DFT results

r2SCAN-D4//ωB97X-D3(BJ) gives the reactant complex of the gas-phase oxidative addition Ir(acac) + H2O → IrH(acac)(OH) (singlet; acac: acetylacetonate) (remark: not checked against measurements) an enthalpy at 298 K with respect to the infinitely separated reactants of -108.4 kJ mol⁻¹. PW6B95-D3(BJ)//ωB97X-D3(BJ) gives the product adduct in the gas-phase ligand-exchange reaction of IrCl3 with BH3 to give IrHCl2 and BH2Cl (triplet spin state) (remark: not checked against measurements; a run didn't converge; strong spin-orbit coupling is left out) an enthalpy at 298 K with respect to the infinitely separated reactants of -181.3 kJ mol⁻¹. PBE0-D3(BJ)//ωB97X-D3(BJ) predicts that the reactant complex of the gas-phase abstraction Ru(dmbd)(CO)3 + H → Ru(CH3C(CH2)C(CH2)CH2)(CO)3 + H2 (doublet; dmbd: 2,3-dimethylbutadiene) (remark: not checked against measurements) has an enthalpy at 298 K with respect to the infinitely separated reactants of -70.4 kJ mol⁻¹. ωB97M-V//ωB97X-D3(BJ) gives the reactant complex of the gas-phase protolysis ZnCl2 + HN(CH3)2 → Zn(N(CH3)2)Cl + HCl (singlet state) (remark: not checked against measurements) an enthalpy at 298 K with respect to the infinitely separated reactants of -107.4 kJ mol⁻¹. PW6B95-D3(BJ)//ωB97X-D3(BJ) predicts that the complex of NbH(CH$_{3}$)$_{3}$Cl with AlH$_{2}$Cl formed when Nb(CH$_{3}$)$_{3}$Cl$_{2}$ and AlH$_{3}$ exchange ligands in the gas phase (singlet state) (remark: not checked against measurements) has an enthalpy at 298 K with respect to the infinitely separated reactants of -124.2 kJ mol⁻¹. ωB97M-V//ωB97X-D3(BJ) (ωB97X-V for some structures) gives the reactant complex of the gas-phase protolysis Ni(acac)2 + CH3OH → Ni(CH3O)(acac) + Hacac (triplet; Hacac: acetylacetone (enol), acac: acetylacetonate) (remark: not checked against measurements; a ground state's spin is unsure) an enthalpy at 298 K with respect to the infinitely separated reactants of -62.8 kJ mol⁻¹. ωB97M-V//ωB97X-D3(BJ) predicts that the reactant complex of the gas-phase reaction Si(CH3)3(NHSi(CH3)3) + SiF(OH)(OSiH3)2 → Si(CH3)3(OSiF(OSiH3)2) + Si(CH3)3(NH2) (singlet; second reactant: a molecular model of a silanol beside a fluoride; surface modeled: silica) (remark: not checked against measurements) has an enthalpy at 298 K with respect to the infinitely separated reactants of -41.3 kJ mol⁻¹. ωB97M-V//ωB97X-D3(BJ) predicts that the reactant complex of the gas-phase reaction Hf(CH3O)3Cp + B(OH)(OSiH3)2 → Hf(OB(OSiH3)2)(CH3O)2Cp + CH3OH (singlet; second reactant: a molecular model of boron's hydroxyl; surface modeled: silica) (remark: not checked against measurements) has an enthalpy at 298 K with respect to the infinitely separated reactants of -84.4 kJ mol⁻¹. ωB97M-V//ωB97X-D3(BJ) gives the reactant complex of the gas-phase abstraction Ru(CH2CHCHCH2)(PhEt) + Cl → Ru(cyclo[C(CH2CH2)CHCHCHCHCH])(CH2CHCHCH2) + HCl (doublet; PhEt: ethylbenzene) (remark: not checked against measurements) an enthalpy at 298 K with respect to the infinitely separated reactants of -171.8 kJ mol⁻¹. PW6B95-D3(BJ)//ωB97X-D3(BJ) predicts that the reactant complex of the gas-phase oxidative addition CoCp(CO) + NH3 → CoH(NH2)Cp(CO) (spin multiplicity 3) (remark: not checked against measurements) has an enthalpy at 298 K with respect to the infinitely separated reactants of -49.1 kJ mol⁻¹. r2SCAN-D4//ωB97X-D3(BJ) predicts that the product complex of the gas-phase silylation Rh(CH2CHCH2)3 + SiH2Cl2 → Rh(CH2CHCH2)2(SiHCl2) + CH3CHCH2 (singlet) (remark: not checked against measurements) has an enthalpy at 298 K with respect to the infinitely separated reactants of -102.7 kJ mol⁻¹. PBE0-D3(BJ)//ωB97X-D3(BJ) gives an intermediate of the gas-phase ligand exchange Ni(CH2CHCH2)Cp + AlH3 → NiHCp + AlH2(CH2CHCH2) (singlet, with both the old and the new bonds) (remark: not checked against measurements) an enthalpy at 298 K with respect to the infinitely separated reactants of -98.9 kJ mol⁻¹.